Computed values

compound & space group & system & theory & remark & result \\
\hline
surface reaction CH3_ads → CH2_ads + H_ads on single-crystal Pt(111) & - & - & harmonic transition-state theory on r2SCAN+rVV10//rev-vdW-DF2 & the same calculation in rev-vdW-DF2 missed its lab check on barriers & lg(k_fwd/s⁻¹) at 200 °C 6.4; lg(k_fwd/s⁻¹) at 300 °C 7.3; lg(k_fwd/s⁻¹) at 400 °C 8.0; log10 of the reverse rate constant in s⁻¹ at 300 °C, per site at unit coverages 7.0 \\
amorphous mixed oxide of indium, gallium and zinc in the atomic proportions 5:1:3 & - & O atom (bonded to 4 Zn; 3.95 Å from the defect) at interstitial H (charge -1; as H on metal; nearest metals In at 1.8 Å, Zn at 1.9 Å, In at 2.7 Å, Zn at 2.8 Å and Zn at 3.6 Å) & HSE06 on r2SCAN geometries & such values missed their lab check; a learned potential made the glass; usually not the lowest form at this charge & C_Q(¹⁷O) 3.34 MHz \\
free pair of neutral antimony and tantalum atoms & - & for the lowest-energy unrestricted determinant found & scalar-relativistic r2SCAN & - & N_α − N_β at R = 0.4 Å 4; N_α − N_β at R = 0.45 Å 2; N_α − N_β at R = 0.6 Å 0.00; N_α − N_β at R = 0.7 Å 0.00; N_α − N_β at R = 0.8 Å 0.00; N_α − N_β at R = 0.9 Å 0.00 \\
bare W(110) slab & - & reaction Hf(NMe2)4 → C8H23HfN4* + H* (by C-H scission; Hf(NMe2)4 = tetrakis(dimethylamido)hafnium) at a full inhibitor layer of aniline (bound by aniline → C6H6N* + ½ H2; 2.0 per nm²), 10 Pa gas pressure, 1.48 nm² cell & transition-state theory on optB88-vdW//r2SCAN+rVV10 & not checked against measurements; with estimated vibrations & log k_b (base 10, backward reaction, s⁻¹) at 250 °C 4.6; log10 of the probability of reaction per gas-surface collision at 250 °C -5.4 \\
amorphous HfO2 surface bearing 6.7 OH groups per nm² & - & H2O adsorbed on a full inhibitor layer of acetic acid (bound by AcOH + OH* → C2H3O2* + H2O; 6.7 per nm²), lateral cell area: 1.19 nm² & ωB97M-V//r2SCAN+rVV10 & r2SCAN+rVV10 missed its lab check on layers' densities and losses; one patch of a glass that a learned potential made & non-dissociative adsorption energy (negative if bound) -0.60 eV \\
amorphous Si3N4 film surface with NH2 and NH site densities of 4.3 and 4.3 nm⁻², respectively & - & reaction N-H* + Hf(NMe2)4 → N-Hf(NMe2)3* + HNMe2 (Hf(NMe2)4 = tetrakis(dimethylamido)hafnium) at a full inhibitor layer of dichlorodimethylsilane (bound by SiMe2Cl2 + H* → SiC2H6Cl* + HCl; 2.6 per nm²), less one molecule per cell,, 10 Pa gas pressure, 1.16 nm² cell & transition-state theory on r2SCAN+rVV10 & not checked against measurements; its edge-sharing tetrahedra may be unusually reactive; one patch of a glass that a learned potential made; the slab has a lower form; with estimated vibrations & common logarithm of the net per-site reaction rate in s⁻¹ at 150 °C, competition from other reactions ignored -6.6; common logarithm of the net per-site reaction rate in s⁻¹ at 250 °C, competition from other reactions ignored -6.5; common logarithm of the net per-site reaction rate in s⁻¹ at 350 °C, competition from other reactions ignored -6.5 \\
RhAl & Pm-3m & free-standing (110) slab, 4 nm thick,, 19 monolayers, 300 K, transport along [001], projected onto atomic spheres & DFT (r2SCAN) & - & relative contribution of atomic layer 1 from the top (aluminum and rhodium) to the ballistic conductance 9.2 %; relative contribution of atomic layer 2 from the top (aluminum and rhodium) to the ballistic conductance 5.8 %; relative contribution of atomic layer 3 from the top (aluminum and rhodium) to the ballistic conductance 4.7 %; relative contribution of atomic layer 4 from the top (aluminum and rhodium) to the ballistic conductance 4.4 %; relative contribution of atomic layer 5 from the top (aluminum and rhodium) to the ballistic conductance 4.5 %; relative contribution of atomic layer 6 from the top (aluminum and rhodium) to the ballistic conductance 4.6 % \\
Ir & Fm-3m & free-standing (110) slab, 1.09 nm thick,, 8-atomic-layer slab, ordered Cl adsorption on the top side at a coverage of 9.5 × 10¹⁴ atoms/cm², conduction along [1-10] at 300 K & DFT (r2SCAN) & not checked against measurements; magnetic here, unlike the bulk, perhaps spuriously; functionals differ widely on its moments; the adsorbed atoms are so close that they probably repel and overlap & ballistic Landauer conductance per unit width at μ − E_F = -0.2 eV 19.3 G₀/nm; ballistic Landauer conductance per unit width at μ − E_F = -0.1 eV 18.9 G₀/nm; ballistic Landauer conductance per unit width at μ − E_F = +0.1 eV 21.1 G₀/nm; ballistic Landauer conductance per unit width at μ − E_F = +0.2 eV 21.8 G₀/nm \\
Langmuir–Hinshelwood step cyclo[CH(O)CH2CHCHCHCH](a) + O(a) → cyclo[CCHCH2CH(O)CHCH](a) + OH(a) over Ru(10-15) & - & - & optB88-vdW//rev-vdW-DF2 & not checked against measurements & reaction energy relative to isolated adsorbed species, without coadsorbate interactions 0.62 eV \\
Mo(CO)2 adsorbed on Mo/N-terminated β-Mo2N(001) & - & - & optB88-vdW//rev-vdW-DF2 & the same calculation in rev-vdW-DF2 missed its lab check; the surface itself rearranges & ΔE_form (ref. Mo(s), CH4(g), H2O(g), H2(g)) 2.38 eV \\
wurtzite GaN & - & F(N) defect, charge state 0, off-center F resembling a vacancy-interstitial pair, defect density 1e20 cm⁻³, directional average & PBEsol (partly with r2SCAN force constants) + T-matrix and Boltzmann transport & the same calculation in r2SCAN missed its lab check & phonon thermal conductivity at room temperature with mean free paths limited to 20 nm by boundary scattering 15.3 W/mK; phonon thermal conductivity at room temperature with mean free paths limited to 100 nm by boundary scattering 30.6 W/mK; phonon thermal conductivity at room temperature with mean free paths limited to 1000 nm by boundary scattering 47.1 W/mK \\
the reaction CCC* → C2* + C* on Si-terminated Mo5Si3(110) & - & - & optB88-vdW//rev-vdW-DF2 & not checked against measurements & reaction energy relative to isolated adsorbed species, without coadsorbate interactions 1.33 eV \\